We ran HSE06 on a Be-for-Sn substitution in cubic SnTi3 [No. 221] (1 of 8 replaced) and found that its near-Fermi-level density of states (DOS, window half-width ≈ 0.4 eV) is 0.920 states/eV per atom.
When SrAu2P [I-4m2] is calculated with SG4, the near-Fermi-level density of states (DOS, window half-width ≈ 0.4 eV) is 0.410 states/eV per atom.
When a Sc-for-Y substitution in orthorhombic Cu4Y [No. 69] (1 of 6 replaced) is calculated with PBEsol, the near-Fermi-level density of states (DOS, window half-width ≈ 0.4 eV) is 0.460 states/eV per atom.
When Ta substituting for Zr in ZrMoS2Te2 [Cm] (25% Ta) is calculated with HSE06+D3(BJ), the near-Fermi-level density of states (DOS, window half-width ≈ 0.4 eV) is 0.398 states/eV per atom.
When orthorhombic AuGa4Ir3Sr2 [No. 21] is calculated with HSE06, the near-Fermi-level density of states (DOS, window half-width ≈ 0.4 eV) is 0.382 states/eV per atom.
We ran optB88-vdW on a Hf-for-Ta substitution in triclinic C3Ta2V2 [No. 2] (1 of 10 replaced) and found that its near-Fermi-level density of states (DOS, window half-width ≈ 0.4 eV) is 0.502 states/eV per atom.
We ran r²SCAN on tetragonal RhSn2 [No. 140] and found that its near-Fermi-level density of states (DOS, window half-width ≈ 0.4 eV) is 0.381 states/eV per atom.
We ran r²SCAN on a neutral Au antisite on the Ag site (site 6 of 7) in orthorhombic Ag14AuZn [No. 38] (supercell size: 32 atoms) and found that its near-Fermi-level density of states (DOS, window half-width ≈ 0.4 eV) is 0.243 states/eV per atom.
When a neutral missing Hg atom in tetragonal HgPd5Se [No. 123] (supercell size: 28 atoms) is calculated with HSEsol, the near-Fermi-level density of states (DOS, window half-width ≈ 0.4 eV) is 0.287 states/eV per atom.
When orthorhombic Cd3MnNiZn3 [No. 38] is calculated with r²SCAN, the near-Fermi-level density of states (DOS, window half-width ≈ 0.4 eV) is 0.354 states/eV per atom, the spin polarisation near the Fermi level is -15.02 % and the maximum spin magnetic moment on a single atom is 3.774 Bohr magnetons.
We ran r²SCAN on Zn substituting for Ag in HfZrAg [P4/nmm] (1 in 8) and found that its near-Fermi-level density of states (DOS, window half-width ≈ 0.4 eV) is 0.876 states/eV per atom.
We ran TASK on a Sb-for-Se substitution (site 4 of 7) in trigonal Hf3S3Se7Ta2 [No. 156] (1 of 21 replaced) and found that its near-Fermi-level density of states (DOS, window half-width ≈ 0.4 eV) is 0.320 states/eV per atom.